Calculated properties

Within r²SCAN, a neutral cobalt-on-silicon antisite defect (next to 4 Co, 2 Ge, 4 Ru and 4 Si) in Co3Ru3Ge2Si4 (space group #38) (supercell of 36 atoms) (remark: doubtful: the result may have an error that comes from the set-up or the analysis) is found to have an average displacement of first-nearest-neighbor atoms away from the defect site of 0.009 angstrom.
Within PBEsol, a neutral rhodium-on-niobium antisite defect in Co4RhNb (space group #216) (supercell of 24 atoms) is found to have an average displacement of first-nearest-neighbor atoms away from the defect site of -0.013 angstrom and a largest host-atom relaxation distance of 0.019 angstrom.
A neutral Cu-on-Zr antisite in Zr3Co2Cu3 (space group P31m) (24-atom cell) was studied in r²SCAN, where its average displacement of first-nearest-neighbor atoms away from the defect site equals -0.129 angstrom and its largest host-atom relaxation distance equals 0.359 angstrom.
Within r²SCAN, a neutral indium-on-aluminum antisite defect (site 3 of 3) in Al3GaInSb5 (space group #44) (supercell of 50 atoms) is found to have an average displacement of first-nearest-neighbor atoms away from the defect site of 0.128 angstrom and a largest host-atom relaxation distance of 0.134 angstrom.
A neutral iridium-on-magnesium antisite defect in Cu3IrMg2 (space group #166) (supercell of 24 atoms) was studied in r²SCAN, where its average displacement of first-nearest-neighbor atoms away from the defect site equals -0.022 angstrom and its largest host-atom relaxation distance equals 0.166 angstrom.
Within r²SCAN, a neutral copper-on-hafnium antisite defect in HfCuKS3 (space group #63) (supercell of 36 atoms) is found to have an average displacement of first-nearest-neighbor atoms away from the defect site of -0.031 angstrom and a largest host-atom relaxation distance of 0.080 angstrom.
Within r2SCAN+rVV10, a neutral platinum vacancy (site 2 of 5) in ordered PtSe1.8Te0.2 (space group #1) (supercell of 30 atoms) is found to have an average displacement of first-nearest-neighbor atoms away from the defect site of 0.066 angstrom and a largest host-atom relaxation distance of 0.167 angstrom.
A neutral Pd vacancy (next to 8 Cu) in Pd3NiCu2 (space group P4/mmm) (24-atom cell) was studied in PBEsol, where its average displacement of first-nearest-neighbor atoms away from the defect site equals -0.141 angstrom and its largest host-atom relaxation distance equals 0.141 angstrom.
A neutral Al vacancy (site 1 of 2) in In3Al2P5 (space group Cm) (30-atom cell) was studied in r²SCAN, where its average displacement of first-nearest-neighbor atoms away from the defect site equals -0.662 angstrom and its largest host-atom relaxation distance equals 2.249 angstrom.
A neutral tellurium vacancy (site 2 of 3) in HgCd3Mg2Te6 (space group #115) (supercell of 24 atoms) was studied in r²SCAN, where its average displacement of first-nearest-neighbor atoms away from the defect site equals -0.210 angstrom and its largest host-atom relaxation distance equals 1.293 angstrom.
A neutral selenium vacancy (site 3 of 6) in In2Ag2SiSe6 (space group #9) (supercell of 44 atoms) was studied in HSE06 (remark: doubtful: the result may have an error that comes from the set-up or the analysis), where its average displacement of first-nearest-neighbor atoms away from the defect site equals -0.306 angstrom.
A neutral lanthanum vacancy (5-fold site) in La2Sb (space group #129) (supercell of 24 atoms) was studied in r²SCAN, where its average displacement of first-nearest-neighbor atoms away from the defect site equals 0.083 angstrom and its largest host-atom relaxation distance equals 0.102 angstrom.